Within r²SCAN, Al and In on each other's sites in InAl2N3 [Cmc21] (charge: 0) is found to have a close anti-site pair energy of 0.90 eV.

Within r2SCAN+rVV10, the Se_Sr–Sr_Se double antisite in SrSe3 [P-42_1m] (charge: 0) (remark: ends as another defect, in which an exchanged atom lies far from the site that it was given) is found to have a close anti-site pair energy of 2.45 eV.

Within r2SCAN+U, paired Ni-on-V and V-on-Ni antisites in Ni2V2O7 [P2_1/c] (charge: 0) is found to have a close anti-site pair energy of 2.78 eV.

O and Se on each other's sites in MnSeO4 [Pnma] (charge: 0) was studied in r2SCAN+U, where its close anti-site pair energy equals 6.80 eV.

The Cu_Nb–Nb_Cu double antisite in monoclinic CuNb2O6 (charge: 0) was studied in r²SCAN, where its close anti-site pair energy equals 1.35 eV.

Ag and Mg on each other's sites in AgMgVO4 [Pnma] (charge: 0) was studied in r²SCAN, where its close anti-site pair energy equals 0.65 eV.

Pb and Se on each other's sites in PbSe2 [I4/mcm] (charge: 0) was studied in r2SCAN+rVV10, where its close anti-site pair energy equals 2.08 eV.

The Bi_Te–Te_Bi double antisite in smirnite (Bi2O2(TeO3)) (charge: 0) was studied in r2SCAN+rVV10, where its close anti-site pair energy equals 0.74 eV.

Rh and Y on each other's sites in Y8Rh5C12 [C2/m] (charge: 0) was studied in r²SCAN, where its close anti-site pair energy equals 3.52 eV.

The Al_Ga–Ga_Al double antisite in Co5GaAl2B2 [P4/mbm] (charge: 0) was studied in r²SCAN, where its close anti-site pair energy equals 0.62 eV.

Hf and N on each other's sites in Hf2N [P-3m1] (charge: 0) was studied in r²SCAN (remark: ends as another defect, in which an exchanged atom lies far from the site that it was given), where its close anti-site pair energy equals 10.79 eV.

Paired Al-on-V and V-on-Al antisites in VAl10 [Fd-3m] (charge: 0) was studied in r²SCAN, where its close anti-site pair energy equals 2.82 eV.

Within r²SCAN, As and Ga on each other's sites in Ga4As3N [P-43m] (charge: 0) is found to have a close anti-site pair energy of 2.47 eV.

The Sr_Y–Y_Sr double antisite in Sr6YRh(BO3)6 [R-3] (charge: 0) was studied in r²SCAN, where its close anti-site pair energy equals 0.79 eV.

Within r²SCAN, Cu and Sb on each other's sites in SrCu2Sb2 [P4/nmm] (charge: 0) is found to have a close anti-site pair energy of 1.68 eV.

Within r²SCAN, the Si_Y–Y_Si double antisite in YSi3 [I4/mmm] (charge: 0) (remark: ends as another defect, in which an exchanged atom lies far from the site that it was given) is found to have a close anti-site pair energy of 2.47 eV.

The Pd_Rh–Rh_Pd double antisite in Ba8RhPd5 [I-4] (charge: 0) was studied in r²SCAN, where its close anti-site pair energy equals -0.03 eV.

The Sc_Te–Te_Sc double antisite in Sc7Te [Cmcm] (charge: 0) was studied in r²SCAN, where its close anti-site pair energy equals 1.55 eV.

Within r²SCAN, Mg and Mo on each other's sites in MgMo2O7 [P21/c] (charge: 0) is found to have a close anti-site pair energy of 4.91 eV.

Pd and Rh on each other's sites in HfRhPdAu [Pmmm] (charge: 0) was studied in r²SCAN, where its close anti-site pair energy equals 0.05 eV.

Within r²SCAN, the P_S–S_P double antisite in YPS [Pnma] (charge: 0) is found to have a close anti-site pair energy of 2.64 eV.

Within r²SCAN, the Ca_Sr–Sr_Ca double antisite in Sr5CaO6 [C2/m] (charge: 0) is found to have a close anti-site pair energy of 0.01 eV.

B and Zn on each other's sites in BaZn3(BO3)2F2 [P-3] (charge: 0) was studied in r²SCAN, where its close anti-site pair energy equals 2.52 eV.

The Ag_Sn–Sn_Ag double antisite in SrAg2Sn2 [I4/mmm] (charge: 0) was studied in r²SCAN, where its close anti-site pair energy equals 0.59 eV.

Ca and W on each other's sites in CaWO4 [I41/a] (charge: 0) was studied in r²SCAN, where its close anti-site pair energy equals 5.93 eV.

Within r²SCAN, the Al_Ca–Ca_Al double antisite in CaPtAl [Pnma] (charge: 0) is found to have a close anti-site pair energy of 1.58 eV.

Within r2SCAN+rVV10, the Br_O–O_Br double antisite in NbOBr2 [C2] (charge: 0) (remark: ends as another defect, in which an exchanged atom lies far from the site that it was given) is found to have a close anti-site pair energy of 2.89 eV.

Paired Ge-on-V and V-on-Ge antisites in V5Ge3 [I4/mcm] (charge: 0) was studied in r²SCAN, where its close anti-site pair energy equals 2.88 eV.

Paired As-on-V and V-on-As antisites in V3As2 [P4/m] (charge: 0) was studied in r²SCAN, where its close anti-site pair energy equals 4.21 eV.

Mn and Y on each other's sites in YMn2O5 [Pbam] (charge: 0) was studied in r2SCAN+U, where its close anti-site pair energy equals 3.36 eV.

The Al_Sr–Sr_Al double antisite in Sr3AlAs3 [Cmce] (charge: 0) was studied in r2SCAN+rVV10, where its close anti-site pair energy equals 3.39 eV.

The Pb_Ti–Ti_Pb double antisite in tetragonal perovskite PbTiO3 (charge: 0) was studied in r²SCAN, where its close anti-site pair energy equals 1.80 eV.